With r²SCAN, we obtain for an O atom (bonded to 4 Zn; 3.22 Å from the defect) at interstitial H (charge -1; as a hydroxyl; nearest metals Zn at 2.5 Å, Zn at 2.5 Å, In at 2.7 Å, In at 2.9 Å and Zn at 3.0 Å) in amorphous oxide of In and Zn in the atomic ratio 1:2 (remark: not checked against measurements; a learned potential made the glass; it may ionize in a larger cell; metals trap two of the electrons, and in HSE06 such forms are almost never as stable as charge +1; includes a lasting rearrangement of the glass; without the cell's charged background, about 0.2 eV higher per unit of positive charge; with the core hole its sign may differ) an initial-state ΔBE(O 1s) vs. the O mean in the defect-free film of -0.43 eV and an initial-state O 1s core-level binding energy shift relative to the same atom in the defect-free structure of -0.59 eV.
With optB86b-vdW on r²SCAN geometries, we obtain for Be solute in nickel monosilicide (NiSi) (Pnma) (chemical potentials bounded by the elemental phases or spontaneous vacancy formation, competing compounds not considered) (remark: the same calculation in r2SCAN missed its lab check) a Q (V_Si mechanism, equilibrium, Ni-rich, from the most stable site) of 1.82 eV and an equilibrium activation energy Q for diffusion via Si vacancies in the Si-rich limit, measured from its lowest-energy site of 2.81 eV.
Calculations on a metal-ferroelectric-metal stack of (001)-oriented P4mm BaTiO₃ and Pt(001) electrodes at zero bias (17 cation planes thick, ending in TiO2, fcc Pt strained to fit the film, abrupt single-domain model, with Nb in place of all the outermost cations at its top interface, polarized toward the top interface, reached by spontaneous reversal from the opposite polarity) with TASK on r²SCAN+rVV10 geometries (remark: the same calculation in HSE06 missed its lab check) yield an electron injection barrier at the electrode from which the polarization points away of 0.58 eV, an electron injection barrier at the electrode to which the polarization points of 0.87 eV, a Schottky barrier for holes ΦBp (P away from the contact) of 2.05 eV and a depth of the valence-band maximum below the electrode Fermi level (P toward the interface) of 1.75 eV.
With HSE06, we obtain for the Ga-C pair (Ga_Al–C_N) in 2H-aluminum nitride (charge 0, spin 1/2, about C1 symmetry, nucleus: N with 4 Al at 1.89 to 1.92 Å, 3.01 Å from the atom with the most spin) a smallest-magnitude principal value of the ¹⁴N hyperfine tensor of 3.68 MHz, a nitrogen-14 hyperfine interaction tensor eigenvalue with the middle absolute value of 3.75 MHz, a largest-magnitude principal value of the ¹⁴N hyperfine tensor of 13.3 MHz and a core contribution to A_iso(¹⁴N) of -3.02 MHz.
With HSE06, we obtain for a Sb-on-Hf substitution in ordered Hf₀.₅Zr₀.₅O₂ (Pc) (N↑ − N↓ equivalent to 0 μB at q = -3 and 1 μB at q = -4, higher-lying local minimum at q = -4) (remark: one charge is never the lowest (negative U); the same atoms are lower as another defect; such values missed their lab check) a Franck–Condon relaxation energy in charge state -3 after a vertical transition from charge state -4 of 1.52 eV, a SHR in charge state -3, from the geometry of charge state -4 of 50, an energy of the effective phonon mode at charge -3, 1D configuration coordinate for the -3/-4 transition of 26 meV and an energy of the effective phonon mode at charge -4, 1D configuration coordinate for the -3/-4 transition of 25 meV.
With r²SCAN+rVV10//rev-vdW-DF2, we obtain for NH₃ adsorbed on the Mo(110) surface with 1.7 preadsorbed acetylacetonate ligands per nm² (1.75 nm² cell, acac: acetylacetonate) (remark: the same calculation in rev-vdW-DF2 missed its lab check on clean surfaces; the search may have missed a lower arrangement of the layer) a ΔE_ads (negative for stable adsorption) of -1.12 eV.
With rev-vdW-DF2, we obtain for an ordered monolayer of the carboxylic acid C13H26O2 (R-COOH → RCOO* + ½ H2, R = dodecyl) on W(110) (clean surface) (surface density 4.72 molecules per nm², 1 in each cell) (remark: this kind of calculation missed its lab check; a carboxylate has bent over, and binds through its carbon too) a coating thickness t (highest atom of the surface before coating to highest atom of the monolayer, H ignored) of 14.4 angstrom.
With binary-encounter-Bethe (BEB) theory on Hartree-Fock orbitals with an ωB97M-V threshold, we obtain for gaseous AlHF2 (name: difluorohydridoaluminium) (remark: this method missed its lab check) a peak total electron-impact ionisation cross-section of 4.50 Å².
With r²SCAN+rVV10, we obtain for a freestanding ZrO₂ membrane with (001) faces and 12 cation layers, derived from the polar oIII polymorph (Pca2_1) ([001] polar axis, 1×2 in-plane supercell, 1 extra O²⁻ on the positive surface and 1 missing from the negative surface per 53 Å²) (remark: not checked against measurements) a (d_9,10 − d_bulk)/d_bulk for cation planes numbered from the +P face of 0.0 %, a (d_10,11 − d_bulk)/d_bulk for cation planes numbered from the +P face of 0.5 % and a (d_11,12 − d_bulk)/d_bulk for cation planes numbered from the +P face of 7.1 %.
Calculations on the dissociation of adsorbed N₂O into adsorbed NO and N on O-precovered Ir(111) (9.7 O atoms per nm²) (A = 1.03 nm²) with optB88-vdW//rev-vdW-DF2 (remark: the same calculation in rev-vdW-DF2 missed its lab check on clean surfaces' barriers; the layer rearranges into a higher form than its reference, and a lower one may exist; the search may have missed a lower arrangement of the layer; it binds differently on the clean surface) yield a difference in gas-referenced transition-state energy between the covered and clean surfaces (covered − clean) of 1.41 eV.
Calculations on the gas-phase protolysis BBr2NH2 + NH3 → BBr(NH2)2 + HBr with PW6B95-D3(BJ)//ωB97X-D3(BJ) (remark: the same calculation in ωB97M-V missed its lab check on activation energies) yield an enthalpy of activation at 298 K (singlet pathway, from separated reactants) of 13.4 kJ mol⁻¹.
With r²SCAN, we obtain for C on S's site in 2H-WS2 (P63/mmc) (2H polytype, at the measured lattice, charge -2, C3v symmetry, local vibrational mode: the 2nd highest of 3) a fractional contribution of the defect's carbon atom to the kinetic energy of the mode of 0.92 and a vibration angle of the defect's C atom with respect to the c-axis of 2 degrees.
With PBEsol, we obtain for Zn6 cluster adsorbed on clean TaC(100) (non-reacted adsorption configuration) (remark: the same calculation in r2SCAN+rVV10 missed its lab check; a larger cell may hold a lower, longer shape) an energy difference between heaped or upright and flat-lying structures (former minus latter) of 0.15 eV.
Calculations on Al diffusing by the vacancy mechanism in hafnium carbide (HfC) (Fm-3m) (substitutional on the C site, paired with a C vacancy, chemical potentials limited by the elemental phases or spontaneous vacancy formation, competing compounds neglected) with r²SCAN (remark: this method missed its lab check; diffusion in real samples may be far faster) yield an Ea for diffusion, equilibrium cv, Hf-rich of 2.92 eV and an Ea for diffusion, equilibrium cv, C-rich of 4.37 eV.
With r²SCAN, we obtain for a Ga atom (bonded to 4 O; to 5 O without the defect; 2.31 Å from the defect) at an O vacancy with one H 2.2 Å away (charge -1; as H on metal; the missing O was bonded to 1 Ga and 3 Zn; the metals nearest to the vacant site are Zn at 1.5 Å, Zn at 1.9 Å, Zn at 2.1 Å, Ga at 2.3 Å and Ga at 3.4 Å) in amorphous oxide of Ga and Zn in the atomic ratio 1:1 (remark: not checked against measurements; a learned potential made the glass; the structure isn't a minimum in HSE06; metals trap two of the electrons; without the cell's charged background, about 0.2 eV higher per unit of positive charge; with the core hole its sign may differ) an initial-state ΔBE(Ga 1s) vs. the Ga mean in the defect-free film of 0.19 eV and an initial-state Ga 1s core-level binding energy shift relative to the same atom in the defect-free structure of 0.65 eV.
With PBE0-D3(BJ) on r²SCAN+rVV10 geometries, we obtain for the reaction Zr-O + H2 → Zr-H + H-O of one molecule with one Zr-O bond in Zr₂Al₂O₇ with an amorphous structure (one typical site with d(Zr–O) = 2.16 Å, CN(attacked Zr) = 6 O, CN(leaving O) = 1 Al + 2 Zr, angles at O = 117° and 125° to this bond) (remark: not checked against measurements; a learned potential made the glass; the search is unsure in glasses with a metal) an energy of the pre-reaction complex relative to the gas-phase molecule and the bare glass of 0.71 eV.
Calculations on a bilayer of α-In2Se3-type In2Te3 (fourfold side down) on α-In2Se3-type In2Te3 (fourfold side up) midway between AcBbA BaAcB and AcBbA CbBaC stacking (stacking notation starts at the bottom, capitals mark anions) with optB86b-vdW (remark: not checked against measurements; sensitive to the choice of valence shells) yield a d_int (distance between the layers' facing atomic planes) of 3.392 angstrom.
Calculations on gaseous La(SH)3 (name: tris(sulfanyl)lanthanum) with binary-encounter-Bethe (BEB) theory on G0W0 levels//ωB97X-D3(BJ) (remark: not checked against measurements) yield a Maxwellian electron-impact ionization rate coefficient at Te = 2 eV of 1e-15 m³/s, a Maxwellian electron-impact ionization rate coefficient at Te = 3 eV of 7.3e-15 m³/s, a Maxwellian electron-impact ionization rate coefficient at Te = 5 eV of 4e-14 m³/s and a Maxwellian electron-impact ionization rate coefficient at Te = 10 eV of 1.7e-13 m³/s.
Calculations on a parallel bilayer of GaSe-type InS on SnSe2 midway between AbC AbbA and AbC BccB stacking (stacking notation starts at the bottom, capitals mark anions, common in-plane lattice imposed on the layers) with optB86b-vdW (remark: not checked against measurements; sensitive to the choice of valence shells) yield an energy relative to AbC AbbA stacking of 21.66 meV per unit cell and a d_int (distance between the layers' facing atomic planes) of 3.115 angstrom.
With rev-vdW-DF2, we obtain for CCN/Pt(111) an adsorbate net charge from Bader charge analysis of -0.29 e, an adsorption-induced work function shift Δφ for a surface area of 1.29 nm² per adsorbate of 0.53 eV and a highest harmonic wavenumber of the adsorbate of 2158 1/cm.
With rev-vdW-DF2//r²SCAN+rVV10, we obtain for CH₄ on fluorinated rutile GeO₂(110) (5.6 terminal F and 5.6 bridging F per nm²) (adsorbed without dissociation, 0.93/nm²) (remark: not checked against measurements; depends on the slab's thickness) a binding energy to the surface (negative if bound) of -0.13 eV.
Calculations on subsurface interstitial Si under the Al-terminated γ-TiAl(110) surface (indices of the four-atom cell, 1.5 Si atoms/nm², most stable site up to 2.15 Å deep) with rev-vdW-DF2 (remark: this method missed its lab check on pure metals; a whole plane shifted sideways, so it may depend on the slab's size; metastable, as a structure with a displaced host atom lies over 1 eV lower) yield an absorption energy (Si taken from solid Si, negative if exothermic) of 1.98 eV.
Calculations on a surface Ta atom (bonded to 5 N, and to Cl of the adsorbate; 0.5 Å below the adsorbate-free surface's top heavy atom; one of 3 alike) beside reacted GaCl3 (split into Cl2Ga (on Ta) and Cl (on Ta)) on clean, distorted cubic TaN(100) surface (adsorbed at an areal density of 0.65/nm²) with r²SCAN+rVV10 (remark: the thin slab distorts; the surface is metastable, as it has a lower form; other products may be lower) yield a length of the shortest tantalum–nitrogen bond of 2.19 angstrom, a Ta-N bond length (max) of 2.32 angstrom and a Ta–Cl bond length to the adsorbate of 2.39 angstrom.
Calculations on [Ce(C₄H₅O₆)(H₂O)₆]³⁺(aq) (dodecahedral, singlet, ligand bound by 1 alcohol O and 1 carboxyl O, protonated at alcohol O and carboxyl O ×2; ligand, in any protonation state: L-tartrate) with B3LYP-D4/C-PCM with no outer waters yield a highest harmonic frequency of 3822 1/cm.